First-principles data

Formula & Case & Theory & Remark & Result \\
\hline
a-InGaZnO$_{4}$ & Ga atom (neighbours O at 1.81, 1.83, 1.84 and 1.89 Å; nearest metal Zn at 3.09 Å; 2.44 Å from the defect) at interstitial H (charge +1; as a hydroxyl; nearest metals Zn at 2.2 Å, Ga at 2.4 Å, In at 2.7 Å, Ga at 2.8 Å and In at 2.9 Å) & LAK on r²SCAN geometries & such values missed their lab check; a learned potential made the glass & C_Q(⁷¹Ga) 18.6 MHz; asymmetry η$_{Q}$ of the quadrupole coupling tensor 0.58 \\
amorphous In-Ga-Zn-O (In:Ga:Zn = 1:3:6) & Ga atom (bonded to 4 O at 1.83 to 1.88 Å), pristine, quenched model 3 & HSE06 on r²SCAN geometries & such values missed their lab check; a learned potential made the glass & C_Q(⁷¹Ga) 9.6 MHz \\
a-In-Ga-O (cation ratio In:Ga = 1:1) & Ga atom (bonded to 4 O; 2.63 Å from the defect) at an O vacancy holding one H (charge -1; as H on metal; the missing O was bonded to 3 In; nearest metals In at 1.7 Å, In at 1.9 Å, In at 2.4 Å, Ga at 3.4 Å and In at 3.4 Å) & LAK on r²SCAN geometries & such values missed their lab check; a learned potential made the glass; metals trap two of the electrons, and in HSE06 such forms are almost never as stable as charge +1 & C_Q(⁷¹Ga) -16.4 MHz \\
amorphous In-Ga-Zn-O (In:Ga:Zn = 1:3:2) & Ga atom (bonded to 5 O; 3.57 Å from the defect) at interstitial H (charge -1; as H on metal; nearest metals Zn at 1.6 Å, Ga at 2.2 Å, Zn at 2.7 Å, Ga at 2.9 Å and In at 3.0 Å) & HSE06 on r²SCAN geometries & such values missed their lab check; a learned potential made the glass; usually not the lowest form at this charge & C_Q(⁷¹Ga) 15.5 MHz \\
a-Ga-Zn-O (cation ratio Ga:Zn = 1:2) & Ga atom (bonded to 4 O at 1.81 to 1.88 Å) (the higher in coupling of 2 such), pristine, quenched model 1 & r²SCAN & such values missed their lab check; a learned potential made the glass & C_Q(⁷¹Ga) 15.5 MHz; asymmetry η$_{Q}$ of the quadrupole coupling tensor 0.72 \\
a-Ga$_{2}$O$_{3}$ & Ga atom (with a share of the trapped electrons; neighbours O at 1.92, 1.98, 2.00 and 2.05 Å; nearest metal Ga at 2.63 Å; 1.58 Å from the defect) at an O vacancy (charge 0; the missing O was bonded to 3 Ga; nearest metals Ga at 1.5 Å, Ga at 1.6 Å, Ga at 2.5 Å, Ga at 3.3 Å and Ga at 3.3 Å) & LAK on r²SCAN geometries & such values missed their lab check; a learned potential made the glass & C_Q(⁷¹Ga) -13.8 MHz; asymmetry η$_{Q}$ of the quadrupole coupling tensor 0.82 \\
amorphous In-Ga-Zn-O (In:Ga:Zn = 2:1:1) & Ga atom (with a share of the trapped electrons; neighbours O at 1.86, 1.93 and 1.97 Å; nearest metal In at 2.76 Å; 3.13 Å from the defect) at interstitial H (charge -1; as a hydroxyl; nearest metals Zn at 2.5 Å, Ga at 2.8 Å, In at 2.8 Å, In at 3.0 Å and In at 3.0 Å) & HSE06 on r²SCAN geometries & such values missed their lab check; a learned potential made the glass; it may ionize in a larger cell; metals trap two of the electrons, and in HSE06 such forms are almost never as stable as charge +1 & C_Q(⁷¹Ga) -19.6 MHz; asymmetry η$_{Q}$ of the quadrupole coupling tensor 0.63 \\
a-Ga-Zn-O (cation ratio Ga:Zn = 5:1) & Ga atom (bonded to 5 O at 1.86 to 2.07 Å), pristine, quenched model 2 & r²SCAN with semicore states & such values missed their lab check; a learned potential made the glass & C_Q(⁷¹Ga) -18.4 MHz \\
amorphous Ga-Zn oxide (Ga:Zn = 2:1) & Ga atom (bonded to 5 O; 3.85 Å from the defect) at interstitial H (charge -1; as a hydroxyl; nearest metals Ga at 2.5 Å, Ga at 2.5 Å, Zn at 2.6 Å, Zn at 2.7 Å and Ga at 3.1 Å) & LAK on r²SCAN geometries & such values missed their lab check; a learned potential made the glass; metals trap two of the electrons, and in HSE06 such forms are almost never as stable as charge +1; includes a lasting rearrangement of the glass & C_Q(⁷¹Ga) 14.8 MHz \\
amorphous In-Ga-Zn oxide (In:Ga:Zn = 10:1:1) & Ga atom (bonded to 4 O at 1.82 to 1.89 Å), defect-free, quenched sample 1 & r²SCAN with semicore states & such values missed their lab check; a learned potential made the glass & C_Q(⁷¹Ga) -22.4 MHz \\
amorphous In-Ga-Zn-O (In:Ga:Zn = 2:1:3) & Ga atom (with a share of the trapped electrons; neighbours O at 1.89, 1.93 and 1.96 Å; nearest metal In at 2.83 Å; 1.55 Å from the defect) at an O vacancy (charge 0; the missing O was bonded to 1 In, 2 Ga and 1 Zn; nearest metals Ga at 1.5 Å, In at 1.9 Å, Zn at 2.0 Å, Ga at 2.4 Å and In at 3.2 Å) & LAK on r²SCAN geometries & such values missed their lab check; a learned potential made the glass & C_Q(⁷¹Ga) -19.7 MHz; asymmetry η$_{Q}$ of the quadrupole coupling tensor 0.45 \\
amorphous In-Ga-Zn-O (In:Ga:Zn = 1:1:4) & Ga atom (bonded to 5 O; 3.61 Å from the defect) at interstitial H (charge -1; as H on metal; nearest metals Zn at 1.7 Å, In at 1.8 Å, Zn at 2.6 Å, Ga at 3.2 Å and Zn at 3.2 Å) & LAK on r²SCAN geometries & such values missed their lab check; a learned potential made the glass; usually not the lowest form at this charge & C_Q(⁷¹Ga) 25.5 MHz \\
a-In-Ga-O (cation ratio In:Ga = 1:5) & Ga atom (bonded to 5 O; 1.98 Å from the defect) at an O vacancy (charge +2; the missing O was bonded to 3 Ga; nearest metals Ga at 2.0 Å, Ga at 2.1 Å, Ga at 2.5 Å, In at 3.0 Å and Ga at 3.3 Å) & r²SCAN & such values missed their lab check; a learned potential made the glass & C_Q(⁷¹Ga) -24.1 MHz; asymmetry η$_{Q}$ of the quadrupole coupling tensor 0.35 \\
amorphous In-Ga-Zn-O (In:Ga:Zn = 1:4:1) & Ga atom (bonded to 5 O; 3.09 Å from the defect) at an O vacancy holding one H (charge -1; as H on metal; the missing O was bonded to 1 In and 2 Ga; nearest metals Ga at 1.7 Å, In at 1.8 Å, Ga at 2.3 Å, Ga at 3.2 Å and Ga at 3.3 Å) & LAK on r²SCAN geometries & such values missed their lab check; a learned potential made the glass; metals trap two of the electrons, and in HSE06 such forms are almost never as stable as charge +1 & C_Q(⁷¹Ga) -18.8 MHz \\
amorphous In-Ga-Zn-O (In:Ga:Zn = 2:3:1) & Ga atom (with a share of the trapped electrons; neighbours O at 1.84, 1.87 and 2.29 Å; nearest metal Ga at 2.48 Å; 1.45 Å from the defect) at an O vacancy (charge 0; the missing O was bonded to 1 In and 2 Ga; nearest metals Ga at 1.4 Å, Ga at 1.7 Å, In at 2.3 Å, Ga at 3.5 Å and Zn at 3.6 Å) & HSE06 on r²SCAN geometries & such values missed their lab check; a learned potential made the glass & C_Q(⁷¹Ga) 41.4 MHz; asymmetry η$_{Q}$ of the quadrupole coupling tensor 0.43 \\
amorphous In-Ga-Zn-O (In:Ga:Zn = 5:1:3) & Ga atom (bonded to 4 O; 3.92 Å from the defect) at an O vacancy (charge +2; the missing O was bonded to 2 In and 1 Zn; nearest metals Zn at 2.0 Å, In at 2.4 Å, In at 2.5 Å, In at 3.4 Å and In at 3.5 Å) & LAK on r²SCAN geometries & such values missed their lab check; a learned potential made the glass & C_Q(⁷¹Ga) 18.7 MHz \\